Calculated properties

According to HSE06, Cu2TiBr6 (R-3) (remark: doubtful: it includes the strain energy of another functional's geometry) has a formation enthalpy of -0.95 eV per atom.
According to r2SCAN, CaLa2InN (P4/mmm) has a formation enthalpy of -1.01 eV per atom.
At the SCAN level, AgCuLa2Si2 (P-6m2, No. 187) shows a formation enthalpy of -0.64 eV per atom.
According to HSE06, ILiMn2O6 (R3, No. 146) has a formation enthalpy of -1.22 eV per atom.
According to MACE-MPA-0 (machine-learned potential), IrMoNiW (Fmmm, No. 69) has a formation enthalpy of -0.13 eV per atom.
According to LDA, Rb2Li2ThO4 (C2/m) has a formation enthalpy of -2.59 eV per atom.
According to r2SCAN+D3(BJ), AlTe (P63/mmc) has a formation enthalpy of -0.18 eV per atom.
According to LDA, Ba3P4Zn2 (C2/m, No. 12) (remark: doubtful: it includes the strain energy of another functional's geometry) has a formation enthalpy of -0.87 eV per atom.
At the PBEsol level, Au2CaGa3 (P6/mmm, No. 191) shows a formation enthalpy of -0.45 eV per atom.
According to WC, Cl6LiRb2Sc (Fm-3m, No. 225) (remark: doubtful: it includes the strain energy of another functional's geometry) has a formation enthalpy of -2.11 eV per atom.
At the vdW-DF-cx level, AsBi3Se3Te3 (R3m, No. 160) (remark: doubtful: it includes the strain energy of another functional's geometry) shows a formation enthalpy of -0.27 eV per atom.
According to r2SCAN, Ge7Pb (P3m1, No. 156) has a formation enthalpy of 0.12 eV per atom.
At the PBEsol level, ordered Ga1.5Al0.5NP (P3m1, No. 156) shows a formation enthalpy of -0.37 eV per atom.
According to PET-MAD-S 1.6 (machine-learned potential), AsF4K (C2, No. 5) has a formation enthalpy of -2.57 eV per atom.
At the LDA level, indium orthophosphate (I41/amd, No. 141) shows a formation enthalpy of -2.28 eV per atom.
At the HSE06 level, AuLa2Rh (R3m, No. 160) shows a formation enthalpy of -0.82 eV per atom.
According to r2SCAN, Li2NaP2Y (P-3m1, No. 164) has a formation enthalpy of -1.08 eV per atom.
According to LDA, BaCdNi2 (R-3m, No. 166) has a formation enthalpy of -0.07 eV per atom.
At the HSE06 level, GaI5Na4 (I4/m, No. 87) (remark: doubtful: it includes the strain energy of another functional's geometry) shows a formation enthalpy of -1.26 eV per atom.
According to RPA@r2SCAN, rhenium triboride (R-3m, No. 166) has a formation enthalpy of -0.07 eV per atom.
According to HSE06, RuAg (P3m1) (remark: doubtful: it includes the strain energy of another functional's geometry) has a formation enthalpy of 0.36 eV per atom.
According to PBEsol+D3(BJ), BaAgSb (P63/mmc) has a formation enthalpy of -0.78 eV per atom.
According to HSE06, lanthanum monogermanide (Pnma, No. 62) (remark: doubtful: it includes the strain energy of another functional's geometry) has a formation enthalpy of -0.95 eV per atom.
According to HSE06, InPt5 (P-62m, No. 189) (remark: doubtful: it includes the strain energy of another functional's geometry) has a formation enthalpy of -0.28 eV per atom.